DFT results

CuYMgP2(11-20) surface [P3m1], slab thickness = 8.0 Å by hybrid DFT (HSE06) -> mean distance to the nearest neighbour 2.489 Å, distance between the film's outermost nuclei 6.154 Å, shortest distance between two atoms 2.350 Å
Pd4Au3 [Immm], (010) surface, 9.9 Å film by DFT-PBEsol -> work function 5.32 eV
Pt2La3Ca [Pmc2_1], neutral La_Ca, 24-site supercell, all Δμ = 0 relative to the elemental phases by DFT-PBEsol -> formation energy -0.10 eV
Zr2Co2Al [P4/mbm], neutral Al-on-Zr antisite, 30-atom cell, from the pure elements by DFT (r2SCAN) -> formation energy 0.78 eV